Calculated properties

## LaZnSbO [No. 129]
DFT (r2SCAN) results
mass per unit volume: 6.62 g/cm³
decomposition energy ΔEd (compound minus competing phases): -70 meV per atom
E_coh per atom: 4.64 eV/atom

## Y5SbSe4 [Immm]
r2SCAN+rVV10 results
mass per unit volume: 5.90 g/cm³
decomposition energy ΔEd (compound minus competing phases): 11 meV per atom
E_coh per atom: 5.44 eV/atom
electronic density of states at the Fermi level N(EF): 0.47 per eV per atom

## Mo₄Ru intermetallic [No. 166]
DFT (r2SCAN) results
mass per unit volume: 10.54 g/cm³
decomposition energy ΔEd (compound minus competing phases): 129 meV per atom
E_coh per atom: 5.65 eV/atom
electronic density of states at the Fermi level N(EF): 1.03 per eV per atom

## rubidium tungsten selenide Rb₂WSe₄ [No. 62]
r2SCAN+rVV10 results
mass per unit volume: 4.83 g/cm³
decomposition energy ΔEd (compound minus competing phases): -80 meV per atom
E_coh per atom: 3.96 eV/atom

## Ba₃TaP₃O [No. 62]
r2SCAN+rVV10 results
mass per unit volume: 4.85 g/cm³
decomposition energy ΔEd (compound minus competing phases): -49 meV per atom
E_coh per atom: 5.27 eV/atom

## Lu(SeO₃)F [No. 2]
DFT (r2SCAN) results
mass per unit volume: 5.73 g/cm³
decomposition energy ΔEd (compound minus competing phases): 1 meV per atom
E_coh per atom: 5.25 eV/atom

## Sb₈Te₉ [No. 166]
DFT (r2SCAN) results
mass per unit volume: 6.13 g/cm³
decomposition energy ΔEd (compound minus competing phases): -2 meV per atom
E_coh per atom: 2.51 eV/atom
electronic density of states at the Fermi level N(EF): 0.01 per eV per atom

## sodium copper sulfide NaCu₃S₃ [No. 148]
DFT (r2SCAN) results
mass per unit volume: 4.08 g/cm³
decomposition energy ΔEd (compound minus competing phases): 31 meV per atom
E_coh per atom: 3.60 eV/atom
electronic density of states at the Fermi level N(EF): 0.80 per eV per atom

## TiCuAl₂ intermetallic [No. 123]
DFT (r2SCAN) results
mass per unit volume: 4.75 g/cm³
decomposition energy ΔEd (compound minus competing phases): -4 meV per atom
E_coh per atom: 4.35 eV/atom
electronic density of states at the Fermi level N(EF): 0.43 per eV per atom

## Mg₄Te₃Se [No. 31]
DFT (r2SCAN) results
mass per unit volume: 3.65 g/cm³
decomposition energy ΔEd (compound minus competing phases): 7 meV per atom
E_coh per atom: 3.18 eV/atom

## MnZnGa intermetallic [No. 194]
r2SCAN+rVV10 results
mass per unit volume: 7.35 g/cm³
decomposition energy ΔEd (compound minus competing phases): 56 meV per atom
E_coh per atom: 2.85 eV/atom
electronic density of states at the Fermi level N(EF): 0.38 per eV per atom

## scandium tantalum nitride Sc₃TaN₄ [No. 65]
DFT (r2SCAN) results
mass per unit volume: 7.01 g/cm³
decomposition energy ΔEd (compound minus competing phases): 35 meV per atom
E_coh per atom: 6.90 eV/atom
electronic density of states at the Fermi level N(EF): 0.21 per eV per atom

## NbNi₅Cu₂ intermetallic [No. 139]
OFR2 results
mass per unit volume: 9.28 g/cm³
electronic density of states at the Fermi level N(EF): 0.80 per eV per atom

## SrRu4Sb12 [Im-3]
DFT (r2SCAN) results
mass per unit volume: 7.91 g/cm³
decomposition energy ΔEd (compound minus competing phases): -17 meV per atom
E_coh per atom: 3.73 eV/atom
electronic density of states at the Fermi level N(EF): 0.44 per eV per atom

## lead holmium telluride PbHo₃Te₂ [No. 71]
r2SCAN+rVV10 results
mass per unit volume: 9.17 g/cm³
electronic density of states at the Fermi level N(EF): 0.30 per eV per atom

## hafnium lead carbide Hf₂PbC [No. 194]
DFT (r2SCAN) results
mass per unit volume: 13.32 g/cm³
E_coh per atom: 6.51 eV/atom
electronic density of states at the Fermi level N(EF): 0.36 per eV per atom